Q: What does DFT (r2SCAN) give for a Zn atom (bonded to 4 O; 3.97 Å from the defect) at an O vacancy (charge 0; the missing O was bonded to 3 In and 1 Zn; nearest metals Zn at 1.5 Å, In at 2.0 Å, In at 2.4 Å, In at 2.7 Å and In at 3.4 Å) in amorphous indium gallium zinc oxide with an atomic ratio of In:Ga:Zn = 3:1:2 (remark: such values missed their lab check; a learned potential made the glass; includes a lasting rearrangement of the glass)?
A: The ⁶⁷Zn quadrupole coupling constant (C_Q) is 24.6 MHz and the quadrupolar asymmetry parameter η_Q is 0.27.

Task: estimate the DFT (r2SCAN) result for Si substituting for Ru at the I2 intrinsic stacking fault on (0001) in hexagonal ruthenium (Ru) [P6_3/mmc] (remark: not checked against measurements).
Answer: E_seg at the site nearest the fault plane, negative for binding -0.342 eV

Task: estimate the DFT (r2SCAN) result for a Fe_Ga center in beta-gallium oxide (in its lowest form at each charge) (remark: the supercell may bias an open shell's anisotropy; not checked against measurements).
Answer: dΔE_f/dε for (001) in-plane biaxial strain (positive in tension), q = -1, ε_F = 0 at the VBM -100 meV/% and strain derivative of the defect formation energy under uniaxial tension along [100], charge state -1, Fermi level at the VBM -16 meV/%

Q: What does r2SCAN-D4//ωB97X-D3(BJ) give for the gas-phase reaction Hf(N(CH3)2)3Cp + Si(NH2)4 → Hf(NHSi(NH2)3)(N(CH3)2)2Cp + HN(CH3)2 (second reactant: a molecular model of an amino group; surface modeled: silicon nitride) (remark: not checked against measurements; another of the model's groups binds in the highest saddle, which may lie too low)?
A: The H(TS) − H(separated reactants) at 298 K on the singlet (S = 0) surface is 0.4 kJ mol⁻¹.

Task: estimate the PBE0-D3(BJ)//ωB97X-D3(BJ) result for the gas-phase dissociative ionization e⁻ + 2-C4F8 → CF3CFCF⁺ (rearranged) + CF3 + 2 e⁻ (parent molecule: (E)-octafluoro-2-butene).
Answer: thermodynamic energy threshold E_thr at 0 K 11.52 eV

Task: estimate the DFT (r2SCAN) result for an O atom (bonded to 2 In and 2 Ga; to 2 In and 1 Ga without the defect; 3.34 Å from the defect) at interstitial H (charge -1; as a hydroxyl; nearest metals Ga at 2.7 Å, In at 2.7 Å, In at 2.8 Å, In at 2.9 Å and In at 3.1 Å) in amorphous indium gallium zinc oxide with an atomic ratio of In:Ga:Zn = 2:2:1 (remark: not checked against measurements; a learned potential made the glass; metals trap two of the electrons, and in HSE06 such forms are almost never as stable as charge +1; without the cell's charged background, about 0.2 eV higher per unit of positive charge; with the core hole its sign may differ).
Answer: O 1s binding energy shift in the initial-state approximation, relative to the O mean in the pristine film -0.53 eV and ΔE_B(O 1s, initial state) with respect to the same site in the defect-free cell -0.03 eV

Q: What does r2SCAN+rVV10//rev-vdW-DF2 give for the reaction SiCH3* → CH3* + Si* on Si-terminated TiSi(210) (axes b < c < a) (remark: the same calculation in rev-vdW-DF2 missed its lab check)?
A: The activation energy from the adsorbed reactant is 1.02 eV.

Task: estimate the r2SCAN+rVV10 result for HfO2 (polar orthorhombic, Pca2_1) co-doped with Al on 12.5% and Ge on 6.25% of cation sites, with charge-compensating vacancies on 3.12% of the O sublattice (stress-free, one quasi-random Hf26Al4Ge2O62 cell) (remark: the polar phase is strongly distorted).
Answer: density 9.429 g/cm3 and effective phonon frequency of the polar modes 285 1/cm

Task: estimate the HSE06 on r2SCAN+rVV10 geometries result for a freestanding (011)-oriented HfO2 thin film 8 cation layers thick, cut from the ferroelectric orthorhombic Pca2_1 phase (polar axis c, in-plane lattice relaxed, with areas as cut, bare, faces named by its polarization as cut) (remark: not checked against measurements).
Answer: energy of the parent bulk crystal relative to the bulk monoclinic (P21/c) phase 72.4 meV per cation

Q: What does DLPNO-CCSD(T)/CBS//B3LYP-D4 plus ωB97M-V/SMD solvation give for the attack of aqueous NH3 on SiH(SiH3)2–H (molecular model of Si) with Si–H bond rupture (3 further explicit waters, etchant at 1 mol/L, an alternative to the lowest path found, direct path with no adduct) (remark: this method missed its lab check)?
A: The largest free energy barrier at 25 °C measured from the reactants or any preceding minimum is 179.9 kJ mol⁻¹.

Q: What does DFT (PBEsol) give for the band of the skeletal bend at Al bonded to four N (mixed with the rock of CH3 bonded to Al and Si; symmetric Si-C stretch of CH3 bonded to Si; the higher in wavenumber of 2 such; one mode per cell) at the reacting site after the step SiMe3(NMe2) → SiMe3* + NMe2* on bare AlN(10-10) (0.9 nm² cell) (remark: not checked against measurements; the product may have lower forms; less sure, as it couples to atoms that were held)?
A: The IR intensity per cell with the field normal to the surface is 0.0 km/mol.

Q: What does r2SCAN+rVV10//rev-vdW-DF2 give for NH* on γ-TiAl(110) with Al termination (remark: the same calculation in rev-vdW-DF2 missed its lab check; the slab's lower magnetic state isn't used)?
A: The formation energy w.r.t. NH3(g) + H2(g) is -1.08 eV.